DFT results

Compound; Symmetry; System; Functional; Calculated band gap Eg [eV]
trigonal ordered Sn0.2Si0.8C; P3m1; -; PBE+D3(BJ); 1.10
orthorhombic GePN3; Amm2; -; GW (G0W0 from PBE); 2.03
tetragonal ordered Hf0.4Zr0.6O2; I4/mmm; -0.5% biaxial strain in the (001) plane; PBE; 3.33
orthorhombic CsSnBr3; Pnma; -; HSE06@PBE; 3.25